Relaxed structures from a DFT study of Zr at the coincidence interface of Ru(0001) with Ta-terminated WC-type TaN(0001)

They can include metastable forms and reference structures, such as a clean host or a free molecule. Learned potentials proposed many of the starting structures, and made any amorphous part.

A periodic cell (N39Ru95Ta52Zr), relaxed in r2SCAN with the first 42 atoms held:
187
Lattice="10.8172 0 0 -5.4086 9.368 0 -5.4086 3.1227 23.8692" pbc="T T T"
Ru -0.046 1.542 0.071
Ru 8.016 1.461 0.108
Ru 2.66 1.69 0.108
Ru -1.348 3.868 0.1
Ru 1.404 4 0.096
Ru -2.651 6.147 0.096
Ru -0.004 6.244 0.089
Ru 5.537 6.213 0.108
Ru 2.725 6.268 0.1
Ru -4.056 8.632 0.071
Ru -1.39 8.596 0.1
Ru 1.235 8.585 0.096
Ru 4.089 8.559 0.071
Ru 5.303 1.584 0.248
Ru 6.787 3.802 0.248
Ru 4.124 3.978 0.248
N 0.848 2.87 20.222
N -6.237 6.509 20.219
N -3.352 7.193 20.222
N 2.492 8.669 20.222
N -5.413 9.367 20.196
N -2.526 10.082 20.219
N -7.475 11.509 20.219
N 3.747 3.616 20.254
N -4.156 4.309 20.254
N -1.231 5.017 20.259
N 1.672 5.795 20.259
N -0.453 7.92 20.259
N 0.396 10.807 20.254
Ta 5.404 3.121 21.706
Ta -2.441 3.787 21.707
Ta 0.52 4.522 21.709
Ta 3.342 5.363 21.707
Ta -4.619 5.99 21.709
Ta -1.757 6.651 21.709
Ta 1.225 7.559 21.709
Ta -6.657 8.221 21.673
Ta -3.798 8.862 21.673
Ta -0.914 9.583 21.707
Ta -8.734 10.367 21.709
Ta -5.783 11.017 21.673
Ta -2.886 11.743 21.709
Ru -0.009 4.678 2.214
Ru -1.366 7.028 2.219
Ru 1.347 7.023 2.216
Ru 4.093 7.018 2.243
Ru -5.42 9.365 2.239
Ru -2.733 9.405 2.249
Ru -1.39 2.303 2.251
Ru 1.314 2.35 2.253
Ru 6.748 2.293 2.319
Ru 4.009 2.368 2.313
Ru -2.703 4.665 2.272
Ru 2.706 4.702 2.267
Ru 5.439 4.702 2.314
Ru -4.044 7.046 2.262
Ru 2.701 9.336 2.26
Ru -0.033 9.364 2.27
Ru -1.367 3.9 4.346
Ru -0.013 6.242 4.338
Ru 1.327 8.573 4.346
Ru -0.016 1.549 4.353
Ru 5.376 1.546 4.386
Ru 8.102 1.536 4.399
Ru 2.671 1.567 4.376
Ru 1.335 3.907 4.359
Ru 4.043 3.913 4.404
Ru 6.76 3.901 4.389
Ru -2.709 6.244 4.361
Ru 2.699 6.245 4.362
Ru 5.412 6.255 4.38
Ru -4.068 8.595 4.371
Ru -1.373 8.588 4.362
Ru 4.059 8.575 4.355
Ru -1.357 2.341 6.49
Ru 1.322 2.337 6.528
Ru 4.03 2.333 6.53
Ru 6.723 2.352 6.496
Ru -2.727 4.682 6.525
Ru -0.033 4.671 6.493
Ru 2.679 4.67 6.528
Ru 5.392 4.691 6.532
Ru -4.067 7.037 6.531
Ru -1.367 7.039 6.498
Ru 1.347 7.006 6.494
Ru 4.054 7.014 6.527
Ru 2.697 9.323 6.496
Ru -5.436 9.368 6.534
Ru -2.724 9.38 6.531
Ru 0.004 9.37 6.527
Ru -0.002 1.539 8.648
Ru -1.401 3.927 8.615
Ru 1.282 3.883 8.626
Ru -0.019 6.227 8.572
Ru 2.712 6.211 8.625
Ru -2.717 6.278 8.619
Ru 1.33 8.496 8.617
Ru -1.352 8.626 8.618
Ru 2.657 1.586 8.672
Ru 5.342 1.559 8.659
Ru 4.032 3.886 8.661
Ru 6.716 3.951 8.661
Ru 5.42 6.249 8.67
Ru 4.089 8.524 8.669
Ru -4.074 8.611 8.66
Zr 8.064 1.513 8.772
Ru -0.157 4.717 10.696
Ru 1.35 6.866 10.69
Ru -1.282 7.106 10.659
Ru 1.223 2.384 10.83
Ru 4.055 2.355 10.825
Ru 2.637 4.593 10.771
Ru 5.355 4.645 10.817
Ru -2.791 4.742 10.771
Ru 4.081 6.92 10.825
Ru -3.968 7.087 10.823
Ru -5.439 9.365 10.83
Ru -2.675 9.431 10.813
Ru 0.095 9.364 10.761
Ru -1.439 2.331 10.93
Ru 2.715 9.121 10.944
Ru 6.668 2.412 10.962
Ta 2.53 2.37 13.077
Ta 5.413 3.129 13.109
Ta -2.418 3.814 13.097
Ta 0.543 4.533 13.088
Ta 3.34 5.365 13.08
Ta -4.612 5.999 13.075
Ta -1.732 6.646 13.078
Ta 1.237 7.567 13.091
Ta -6.644 8.214 13.113
Ta -3.784 8.858 13.093
Ta -0.894 9.584 13.072
Ta 2.121 10.384 13.085
Ta -5.759 11.022 13.115
N 3.752 3.615 14.543
N -4.146 4.312 14.541
N -1.211 5.027 14.542
N 1.68 5.803 14.541
N -0.44 7.919 14.53
N 0.404 10.809 14.544
N -2.051 2.149 14.577
N 0.863 2.875 14.572
N 4.584 6.509 14.569
N -3.344 7.191 14.556
N 2.503 8.675 14.57
N -5.402 9.368 14.59
N -2.516 10.076 14.562
Ta 2.503 2.407 15.961
Ta 5.41 3.122 15.963
Ta -2.484 3.837 15.963
Ta 0.43 4.57 15.96
Ta 3.336 5.295 15.96
Ta -4.57 5.999 15.959
Ta -1.66 6.717 15.954
Ta 1.245 7.454 15.959
Ta -6.656 8.171 15.97
Ta -3.742 8.881 15.964
Ta -0.839 9.606 15.955
Ta 2.077 10.331 15.965
Ta -5.814 11.051 15.973
N 0.842 2.891 17.397
N 3.748 3.61 17.398
N -4.155 4.318 17.398
N -1.24 5.042 17.398
N 1.666 5.773 17.398
N -6.237 6.483 17.395
N -3.323 7.195 17.393
N -0.422 7.924 17.396
N 2.487 8.65 17.397
N -5.406 9.367 17.394
N -2.494 10.09 17.393
N 0.409 10.807 17.397
N -7.489 11.53 17.397
Ta 5.407 3.122 18.836
Ta -2.49 3.836 18.832
Ta 0.424 4.568 18.837
Ta 3.329 5.293 18.832
Ta -4.574 5.998 18.828
Ta -1.666 6.715 18.834
Ta 1.238 7.451 18.836
Ta -6.661 8.169 18.818
Ta -3.746 8.882 18.817
Ta -0.843 9.604 18.83
Ta -8.746 10.328 18.829
Ta -5.821 11.05 18.819
Ta -2.91 11.775 18.829

A periodic cell (N39Ru95Ta52Zr), relaxed in r2SCAN with the first 42 atoms held:
187
Lattice="10.8172 0 0 -5.4086 9.368 0 -5.4086 3.1227 23.8692" pbc="T T T"
Ru -0.046 1.542 0.071
Ru 8.016 1.461 0.108
Ru 2.66 1.69 0.108
Ru -1.348 3.868 0.1
Ru 1.404 4 0.096
Ru -2.651 6.147 0.096
Ru -0.004 6.244 0.089
Ru 5.537 6.213 0.108
Ru 2.725 6.268 0.1
Ru -4.056 8.632 0.071
Ru -1.39 8.596 0.1
Ru 1.235 8.585 0.096
Ru 4.089 8.559 0.071
Ru 5.303 1.584 0.248
Ru 6.787 3.802 0.248
Ru 4.124 3.978 0.248
N 0.848 2.87 20.222
N -6.237 6.509 20.219
N -3.352 7.193 20.222
N 2.492 8.669 20.222
N -5.413 9.367 20.196
N -2.526 10.082 20.219
N -7.475 11.509 20.219
N 3.747 3.616 20.254
N -4.156 4.309 20.254
N -1.231 5.017 20.259
N 1.672 5.795 20.259
N -0.453 7.92 20.259
N 0.396 10.807 20.254
Ta 5.404 3.121 21.706
Ta -2.441 3.787 21.707
Ta 0.52 4.522 21.709
Ta 3.342 5.363 21.707
Ta -4.619 5.99 21.709
Ta -1.757 6.651 21.709
Ta 1.225 7.559 21.709
Ta -6.657 8.221 21.673
Ta -3.798 8.862 21.673
Ta -0.914 9.583 21.707
Ta -8.734 10.367 21.709
Ta -5.783 11.017 21.673
Ta -2.886 11.743 21.709
Ru -0.006 4.68 2.219
Ru -1.362 7.03 2.219
Ru 1.352 7.027 2.221
Ru 4.098 7.024 2.25
Ru -5.417 9.368 2.238
Ru -2.726 9.41 2.244
Ru -1.382 2.309 2.254
Ru 6.748 2.301 2.313
Ru 1.32 2.354 2.253
Ru 4.017 2.37 2.319
Ru -2.696 4.666 2.271
Ru 2.709 4.702 2.264
Ru 5.448 4.701 2.315
Ru -4.041 7.048 2.262
Ru 2.711 9.337 2.258
Ru -0.032 9.368 2.262
Ru -0.005 6.248 4.342
Ru 2.696 6.252 4.345
Ru 1.338 8.574 4.341
Ru -0.016 1.571 4.351
Ru 2.683 1.575 4.38
Ru 5.391 1.563 4.403
Ru 8.113 1.553 4.361
Ru -1.358 3.896 4.363
Ru 1.339 3.911 4.355
Ru 4.055 3.915 4.405
Ru 6.765 3.898 4.404
Ru -2.703 6.251 4.362
Ru 5.432 6.259 4.367
Ru -4.052 8.591 4.354
Ru -1.365 8.594 4.356
Ru 4.059 8.584 4.387
Ru -1.371 2.325 6.539
Ru 1.333 2.348 6.526
Ru 4.047 2.344 6.547
Ru 6.762 2.345 6.534
Ru -2.715 4.701 6.526
Ru -0.02 4.68 6.497
Ru 2.689 4.676 6.51
Ru 5.407 4.693 6.538
Ru -4.063 7.049 6.544
Ru 1.369 7.023 6.502
Ru 4.067 6.998 6.488
Ru -1.357 7.051 6.502
Ru -5.391 9.385 6.486
Ru -2.709 9.387 6.522
Ru -0.001 9.374 6.511
Ru 2.685 9.38 6.488
Ru -1.397 3.897 8.62
Ru 1.31 3.894 8.62
Ru -0.002 6.249 8.569
Ru 2.701 6.179 8.612
Ru -2.699 6.296 8.628
Ru -1.343 8.644 8.625
Ru 1.328 8.562 8.607
Ru -0.009 1.605 8.654
Ru 2.67 1.585 8.67
Ru 5.421 1.564 8.663
Ru 8.091 1.575 8.664
Ru 4.049 3.906 8.665
Ru 6.746 3.909 8.668
Ru 5.464 6.218 8.677
Ru -3.998 8.619 8.653
Zr 4.077 8.562 8.769
Ru -0.122 4.74 10.676
Ru 1.378 6.92 10.656
Ru -1.254 7.114 10.679
Ru -1.422 2.35 10.802
Ru 1.25 2.407 10.828
Ru 4.098 2.351 10.819
Ru 6.734 2.369 10.83
Ru 2.659 4.603 10.775
Ru 5.395 4.626 10.823
Ru -2.752 4.764 10.772
Ru -3.98 7.099 10.817
Ru -2.656 9.445 10.829
Ru 0.088 9.386 10.769
Ru 2.698 9.277 10.923
Ru 4.073 6.867 10.965
Ru -5.356 9.408 10.956
Ta 2.52 2.36 13.079
Ta 5.41 3.123 13.103
Ta -2.439 3.793 13.077
Ta 0.526 4.518 13.082
Ta 3.345 5.334 13.097
Ta -4.622 5.994 13.086
Ta -1.754 6.637 13.082
Ta 1.213 7.552 13.078
Ta -6.647 8.243 13.105
Ta -3.791 8.851 13.109
Ta -0.914 9.564 13.079
Ta 2.069 10.367 13.098
Ta -5.784 11.03 13.107
N 3.752 3.609 14.546
N -4.155 4.306 14.542
N -1.225 5.015 14.532
N 1.672 5.79 14.532
N -0.453 7.907 14.533
N 0.394 10.803 14.545
N -2.066 2.139 14.57
N 0.856 2.865 14.569
N 4.58 6.507 14.574
N -3.353 7.187 14.567
N 2.489 8.664 14.569
N -5.406 9.367 14.593
N -2.522 10.073 14.572
Ta 2.498 2.402 15.963
Ta 5.406 3.117 15.963
Ta -2.492 3.831 15.958
Ta 0.423 4.563 15.956
Ta 3.331 5.29 15.963
Ta -4.577 5.995 15.963
Ta -1.668 6.71 15.956
Ta 1.238 7.447 15.954
Ta -6.663 8.167 15.97
Ta -3.749 8.879 15.971
Ta -0.847 9.6 15.959
Ta 2.069 10.324 15.966
Ta -5.822 11.047 15.969
N 0.837 2.888 17.396
N 3.744 3.606 17.399
N -4.159 4.314 17.398
N -1.245 5.036 17.395
N 1.661 5.77 17.397
N -6.242 6.481 17.397
N -3.327 7.191 17.396
N -0.426 7.919 17.396
N 2.481 8.646 17.396
N -5.411 9.366 17.395
N -2.498 10.087 17.396
N 0.404 10.805 17.399
N -7.494 11.527 17.396
Ta 5.405 3.12 18.837
Ta -2.492 3.834 18.831
Ta 0.421 4.566 18.835
Ta 3.327 5.292 18.832
Ta -4.576 5.996 18.829
Ta -1.668 6.713 18.835
Ta 1.236 7.449 18.835
Ta -6.664 8.168 18.818
Ta -3.749 8.88 18.818
Ta -0.845 9.602 18.832
Ta -8.748 10.326 18.83
Ta -5.824 11.049 18.818
Ta -2.912 11.774 18.83

A periodic cell (N39Ru95Ta52Zr), relaxed in r2SCAN with the first 42 atoms held:
187
Lattice="10.8172 0 0 -5.4086 9.368 0 -5.4086 3.1227 23.8692" pbc="T T T"
Ru -0.046 1.542 0.071
Ru 8.016 1.461 0.108
Ru 2.66 1.69 0.108
Ru -1.348 3.868 0.1
Ru 1.404 4 0.096
Ru -2.651 6.147 0.096
Ru -0.004 6.244 0.089
Ru 5.537 6.213 0.108
Ru 2.725 6.268 0.1
Ru -4.056 8.632 0.071
Ru -1.39 8.596 0.1
Ru 1.235 8.585 0.096
Ru 4.089 8.559 0.071
Ru 5.303 1.584 0.248
Ru 6.787 3.802 0.248
Ru 4.124 3.978 0.248
N 0.848 2.87 20.222
N -6.237 6.509 20.219
N -3.352 7.193 20.222
N 2.492 8.669 20.222
N -5.413 9.367 20.196
N -2.526 10.082 20.219
N -7.475 11.509 20.219
N 3.747 3.616 20.254
N -4.156 4.309 20.254
N -1.231 5.017 20.259
N 1.672 5.795 20.259
N -0.453 7.92 20.259
N 0.396 10.807 20.254
Ta 5.404 3.121 21.706
Ta -2.441 3.787 21.707
Ta 0.52 4.522 21.709
Ta 3.342 5.363 21.707
Ta -4.619 5.99 21.709
Ta -1.757 6.651 21.709
Ta 1.225 7.559 21.709
Ta -6.657 8.221 21.673
Ta -3.798 8.862 21.673
Ta -0.914 9.583 21.707
Ta -8.734 10.367 21.709
Ta -5.783 11.017 21.673
Ta -2.886 11.743 21.709
Ru -1.381 2.307 2.249
Ru -0.004 4.679 2.213
Ru -1.359 7.031 2.216
Ru 1.355 7.027 2.217
Ru 4.098 7.023 2.243
Ru -5.412 9.368 2.238
Ru -2.727 9.409 2.25
Ru 1.319 2.349 2.26
Ru 6.752 2.298 2.318
Ru 4.017 2.369 2.322
Ru -2.695 4.663 2.27
Ru 2.711 4.704 2.263
Ru 5.449 4.7 2.321
Ru -4.039 7.048 2.259
Ru 2.711 9.336 2.255
Ru -0.027 9.364 2.262
Ru -1.349 3.888 4.348
Ru 0 6.247 4.338
Ru -2.703 6.257 4.345
Ru 8.123 1.538 4.366
Ru -0.012 1.561 4.372
Ru 2.685 1.572 4.383
Ru 5.386 1.555 4.389
Ru 1.345 3.91 4.356
Ru 4.051 3.909 4.391
Ru 6.77 3.894 4.419
Ru 2.708 6.252 4.359
Ru 5.428 6.268 4.369
Ru -4.055 8.598 4.371
Ru -1.362 8.592 4.358
Ru 1.349 8.577 4.357
Ru 4.063 8.58 4.366
Ru -1.374 2.338 6.53
Ru 1.335 2.343 6.535
Ru 4.058 2.346 6.545
Ru 6.766 2.309 6.496
Ru -2.688 4.713 6.487
Ru -0.01 4.68 6.488
Ru 2.695 4.675 6.515
Ru 5.39 4.707 6.496
Ru -4.051 7.036 6.535
Ru -1.354 7.048 6.495
Ru 1.366 7.019 6.5
Ru 4.071 7.025 6.522
Ru -5.409 9.371 6.53
Ru -2.707 9.385 6.53
Ru 0.008 9.367 6.516
Ru 2.716 9.356 6.529
Ru -1.343 3.892 8.603
Ru 1.312 3.904 8.622
Ru -0.009 6.248 8.564
Ru 2.743 6.214 8.609
Ru -2.68 6.336 8.631
Ru -1.337 8.628 8.626
Ru 1.38 8.571 8.615
Ru 5.386 1.521 8.66
Ru 8.137 1.488 8.674
Ru -0.032 1.56 8.658
Ru 2.68 1.587 8.67
Ru 4.005 3.889 8.667
Ru 5.425 6.307 8.669
Ru -4.052 8.623 8.657
Ru 4.073 8.566 8.658
Zr 6.759 3.903 8.759
Ru -0.126 4.754 10.67
Ru 1.379 6.916 10.657
Ru -1.248 7.109 10.691
Ru -1.445 2.388 10.804
Ru 1.244 2.402 10.817
Ru 4.104 2.353 10.822
Ru 2.66 4.606 10.769
Ru 4.086 6.96 10.819
Ru -3.981 7.095 10.809
Ru 2.704 9.258 10.828
Ru -5.413 9.384 10.849
Ru -2.679 9.449 10.82
Ru 0.095 9.359 10.771
Ru -2.695 4.841 10.913
Ru 6.751 2.296 10.951
Ru 5.274 4.679 10.974
Ta 2.517 2.364 13.07
Ta 5.402 3.139 13.115
Ta -2.439 3.777 13.112
Ta 0.519 4.522 13.076
Ta 3.32 5.378 13.084
Ta -4.607 6.023 13.1
Ta -1.744 6.656 13.1
Ta 1.207 7.542 13.083
Ta -6.661 8.221 13.093
Ta -3.796 8.865 13.096
Ta -0.91 9.569 13.075
Ta 2.076 10.341 13.095
Ta -5.78 11.014 13.086
N 3.744 3.616 14.538
N -4.155 4.311 14.547
N -1.231 5.015 14.539
N 1.66 5.793 14.538
N -0.455 7.91 14.541
N 0.393 10.8 14.547
N -2.071 2.131 14.573
N 0.848 2.862 14.56
N 4.576 6.509 14.57
N -3.351 7.193 14.574
N 2.49 8.662 14.569
N -5.414 9.366 14.579
N -2.526 10.076 14.564
Ta 2.494 2.404 15.957
Ta 5.402 3.118 15.965
Ta -2.495 3.83 15.969
Ta 0.419 4.562 15.955
Ta 3.326 5.29 15.959
Ta -4.579 5.997 15.967
Ta -1.671 6.713 15.963
Ta 1.235 7.447 15.958
Ta -6.665 8.167 15.966
Ta -3.752 8.882 15.966
Ta -0.849 9.603 15.958
Ta 2.067 10.322 15.966
Ta -5.824 11.046 15.963
N 0.835 2.888 17.393
N 3.741 3.607 17.397
N -4.161 4.315 17.401
N -1.245 5.037 17.399
N 1.659 5.769 17.396
N -6.245 6.482 17.395
N -3.33 7.194 17.398
N -0.428 7.921 17.398
N 2.48 8.645 17.396
N -5.414 9.366 17.391
N -2.502 10.089 17.393
N 0.402 10.805 17.399
N -7.495 11.525 17.397
Ta 5.404 3.12 18.837
Ta -2.493 3.834 18.834
Ta 0.421 4.566 18.835
Ta 3.326 5.292 18.831
Ta -4.577 5.997 18.831
Ta -1.669 6.714 18.837
Ta 1.235 7.449 18.836
Ta -6.665 8.168 18.817
Ta -3.75 8.881 18.817
Ta -0.847 9.603 18.831
Ta -8.749 10.326 18.83
Ta -5.824 11.048 18.817
Ta -2.914 11.774 18.828

A periodic cell (N39Ru95Ta52Zr), relaxed in r2SCAN with the first 42 atoms held:
187
Lattice="10.8172 0 0 -5.4086 9.368 0 -5.4086 3.1227 23.8692" pbc="T T T"
Ru -0.046 1.542 0.071
Ru 8.016 1.461 0.108
Ru 2.66 1.69 0.108
Ru -1.348 3.868 0.1
Ru 1.404 4 0.096
Ru -2.651 6.147 0.096
Ru -0.004 6.244 0.089
Ru 5.537 6.213 0.108
Ru 2.725 6.268 0.1
Ru -4.056 8.632 0.071
Ru -1.39 8.596 0.1
Ru 1.235 8.585 0.096
Ru 4.089 8.559 0.071
Ru 5.303 1.584 0.248
Ru 6.787 3.802 0.248
Ru 4.124 3.978 0.248
N 0.848 2.87 20.222
N -6.237 6.509 20.219
N -3.352 7.193 20.222
N 2.492 8.669 20.222
N -5.413 9.367 20.196
N -2.526 10.082 20.219
N -7.475 11.509 20.219
N 3.747 3.616 20.254
N -4.156 4.309 20.254
N -1.231 5.017 20.259
N 1.672 5.795 20.259
N -0.453 7.92 20.259
N 0.396 10.807 20.254
Ta 5.404 3.121 21.706
Ta -2.441 3.787 21.707
Ta 0.52 4.522 21.709
Ta 3.342 5.363 21.707
Ta -4.619 5.99 21.709
Ta -1.757 6.651 21.709
Ta 1.225 7.559 21.709
Ta -6.657 8.221 21.673
Ta -3.798 8.862 21.673
Ta -0.914 9.583 21.707
Ta -8.734 10.367 21.709
Ta -5.783 11.017 21.673
Ta -2.886 11.743 21.709
Ru -1.371 2.306 2.241
Ru 0.006 4.682 2.222
Ru -1.351 7.032 2.224
Ru 1.366 7.031 2.216
Ru 4.108 7.026 2.243
Ru -5.403 9.372 2.232
Ru 6.761 2.298 2.313
Ru 1.329 2.353 2.259
Ru 4.028 2.373 2.322
Ru -2.686 4.671 2.269
Ru 2.721 4.707 2.269
Ru 5.454 4.705 2.322
Ru -4.024 7.05 2.262
Ru 2.719 9.34 2.259
Ru -2.716 9.41 2.252
Ru -0.015 9.37 2.267
Ru -1.324 3.897 4.345
Ru 0.022 6.244 4.327
Ru -1.351 8.606 4.35
Ru 8.13 1.544 4.377
Ru 0.006 1.564 4.365
Ru 2.701 1.573 4.382
Ru 5.414 1.562 4.405
Ru 1.36 3.913 4.361
Ru 4.078 3.92 4.408
Ru 6.777 3.897 4.383
Ru -2.679 6.255 4.381
Ru 2.73 6.257 4.356
Ru 5.437 6.258 4.368
Ru -4.035 8.613 4.36
Ru 1.368 8.588 4.361
Ru 4.077 8.587 4.369
Ru -1.335 2.341 6.519
Ru 1.362 2.347 6.535
Ru 4.076 2.346 6.541
Ru 6.79 2.348 6.535
Ru -2.683 4.669 6.475
Ru 0.003 4.697 6.505
Ru 2.724 4.684 6.513
Ru 5.45 4.707 6.545
Ru 1.399 7.028 6.488
Ru 4.099 7.029 6.522
Ru -4.041 7.061 6.496
Ru -1.295 7.071 6.467
Ru -5.383 9.378 6.522
Ru -2.675 9.381 6.546
Ru 0.031 9.38 6.526
Ru 2.739 9.369 6.54
Ru -1.328 3.87 8.614
Ru 1.346 3.909 8.614
Ru 2.781 6.232 8.599
Ru 0.093 6.268 8.586
Ru 1.412 8.577 8.626
Ru -0.001 1.56 8.657
Ru 2.711 1.595 8.669
Ru 5.462 1.588 8.669
Ru 8.144 1.554 8.669
Ru 4.089 3.911 8.656
Ru 6.772 3.893 8.658
Zr -2.638 6.292 8.722
Ru 5.427 6.262 8.664
Ru 4.122 8.579 8.654
Ru -4.042 8.674 8.669
Ru -1.296 8.691 8.669
Ru -0.068 4.766 10.649
Ru 1.483 6.931 10.669
Ru -1.39 2.379 10.823
Ru 1.272 2.42 10.814
Ru 4.14 2.385 10.825
Ru 6.783 2.411 10.824
Ru 2.697 4.62 10.751
Ru 5.448 4.673 10.813
Ru 4.145 6.975 10.826
Ru 2.758 9.284 10.821
Ru -5.381 9.396 10.848
Ru -2.637 9.468 10.82
Ru 0.168 9.454 10.779
Ru -2.703 4.791 10.896
Ru -3.918 7.157 10.949
Ru -1.052 7.218 10.862
Ta 2.511 2.361 13.073
Ta 5.386 3.096 13.098
Ta -2.473 3.753 13.096
Ta 0.49 4.508 13.068
Ta 3.31 5.361 13.073
Ta -4.676 5.968 13.096
Ta -1.848 6.635 13.102
Ta 1.163 7.54 13.077
Ta -6.679 8.223 13.095
Ta -3.816 8.857 13.11
Ta -0.938 9.55 13.079
Ta 2.063 10.332 13.084
Ta -5.793 11.011 13.098
N 3.728 3.607 14.533
N -4.183 4.301 14.546
N -1.256 5.007 14.535
N 1.639 5.784 14.522
N -0.487 7.899 14.543
N 0.375 10.793 14.538
N -2.082 2.132 14.573
N 0.837 2.859 14.558
N 4.547 6.507 14.572
N -3.384 7.189 14.586
N 2.463 8.66 14.559
N -5.434 9.36 14.588
N -2.54 10.069 14.568
Ta 0.402 4.558 15.95
Ta 2.482 2.4 15.958
Ta 5.387 3.113 15.959
Ta -2.51 3.824 15.964
Ta 3.308 5.287 15.955
Ta -4.6 5.991 15.967
Ta -1.69 6.705 15.966
Ta 1.215 7.441 15.953
Ta -6.684 8.163 15.966
Ta -3.77 8.876 15.972
Ta -0.864 9.596 15.958
Ta 2.052 10.319 15.961
Ta -5.838 11.041 15.966
N 0.825 2.885 17.392
N 3.731 3.604 17.395
N -4.173 4.311 17.399
N -1.256 5.032 17.398
N 1.647 5.766 17.393
N -6.258 6.479 17.395
N -3.343 7.19 17.4
N -0.438 7.917 17.397
N 2.468 8.642 17.393
N -5.426 9.363 17.394
N -2.511 10.085 17.395
N 0.393 10.802 17.397
N -7.506 11.521 17.395
Ta 5.398 3.119 18.835
Ta -2.499 3.832 18.832
Ta 0.415 4.564 18.834
Ta 3.32 5.29 18.83
Ta -4.584 5.995 18.83
Ta -1.675 6.711 18.837
Ta 1.229 7.447 18.834
Ta -6.671 8.166 18.817
Ta -3.756 8.88 18.819
Ta -0.852 9.601 18.831
Ta -8.755 10.324 18.828
Ta -5.83 11.047 18.817
Ta -2.919 11.773 18.827
